Calculated properties

r²SCAN+D3(BJ) run on TeSe2 (R-3m), +0.5% uniaxial strain along [1-100] finished: lowest optical phonon at the zone centre (negative if imaginary) = 73.75 cm⁻¹
MACE-MPA-0 (machine-learned potential) run on monoclinic HgCd₂Se₃ (Cc), ε_biax = -0.75% in the (001) plane finished: lowest optical phonon at the zone centre (negative if imaginary) = 25.10 cm⁻¹
r2SCAN run on tetragonal BeCaF₄ (I4₁/a), shear strain of +1.8% between the [110] and [001] directions finished: lowest optical phonon at the zone centre (negative if imaginary) = 141.3 cm⁻¹, mean electronic relative permittivity = 2.137, long-wavelength refractive index (mean over directions) = 1.462 [lab value: unstrained BeCaF4 (I41/amd): refractive index 1.393 (at 589 nm, greatest principal value)]
PBEsol run on rhombohedral RhZnF₆ (R3̄), +2.4% equibiaxial strain in (0001), other strain components zero finished: lowest optical phonon at the zone centre (negative if imaginary) = 108.7 cm⁻¹
HSE06 run on trigonal BiPbPtO₆ (P312) finished: lowest optical phonon at the zone centre (negative if imaginary) = 84.11 cm⁻¹
r2SCAN run on orthorhombic IrMo (Cmmm) finished: lowest optical phonon at the zone centre (negative if imaginary) = -106.3 cm⁻¹
HSE06+D3(BJ) run on orthorhombic CuGeO₃, ε_biax = +1% in the (001) plane (remark: not the ground state) finished: lowest optical phonon at the zone centre (negative if imaginary) = 51.89 cm⁻¹
r2SCAN run on monoclinic HfMgSiO₅ (Cc), P = 4 GPa finished: lowest optical phonon at the zone centre (negative if imaginary) = 77.04 cm⁻¹, mean electronic relative permittivity = 3.204, long-wavelength refractive index (mean over directions) = 1.790
HSE06+D3 run on 1T-HfSe2 (P-3m1), +1.6% uniaxial strain along [1-100], other dimensions held finished: lowest optical phonon at the zone centre (negative if imaginary) = 103.6 cm⁻¹
MACE-MPA-0 (machine-learned potential) run on tetragonal PdHf (P4/nmm) finished: lowest optical phonon at the zone centre (negative if imaginary) = 98.64 cm⁻¹
PBEsol run on B4PAsSb2 (Pmm2), at 6 GPa finished: lowest optical phonon at the zone centre (negative if imaginary) = 107.0 cm⁻¹, mean lattice thermal conductivity at 300 K = 164.6 W/(m K), mean lattice thermal conductivity at 300 K with a single isotope of each element = 193.8 W/(m K)
r2SCAN run on tetragonal GaInMnTe₄ (I4̄), using the MgInGaTe₄ cell parameters finished: lowest optical phonon at the zone centre (negative if imaginary) = 52.85 cm⁻¹
r2SCAN run on Ca3Sc4O9 (R3), on the lattice of Sr3Sc4O9 finished: lowest optical phonon at the zone centre (negative if imaginary) = 81.21 cm⁻¹, mean electronic relative permittivity = 3.941, long-wavelength refractive index (mean over directions) = 1.985, birefringence (extraordinary less ordinary index) = 0.016
LDA run on cubic HgBa₂Ge (Fm3̄m) finished: lowest optical phonon at the zone centre (negative if imaginary) = 54.21 cm⁻¹
SevenNet-l3i5 (machine-learned potential) run on Rb2PbF2Cl2 (I4/mmm) finished: lowest optical phonon at the zone centre (negative if imaginary) = -29.68 cm⁻¹
r2SCAN run on tetragonal CuNaO (I4/mmm) finished: lowest optical phonon at the zone centre (negative if imaginary) = 74.45 cm⁻¹, mean lattice thermal conductivity at 300 K = 5.165 W/(m K), lattice thermal conductivity across the c axis at 300 K = 5.200 W/(m K), lattice thermal conductivity along the c axis at 300 K = 5.093 W/(m K), mean lattice thermal conductivity at 300 K with a single isotope of each element = 5.207 W/(m K)